DFT results

At the HSE level, an In dangling bond (backed by two P and one O) with Mg in place of the In near the interface of Al2O3 on In-terminated InP(001) (0.4 Å into the InP from interface 1, the upper cation-terminated (001) face of InP against Al2O3) (remark: one site in one model; includes a wider rearrangement of the stack; a hybrid's energy for a metal is a doubtful reference; not checked against measurements) shows a passivation reaction energy (negative if exothermic) exchanging atoms with hcp Mg and tetragonal In (Fermi level at mid-gap of InP) of -1.42 eV.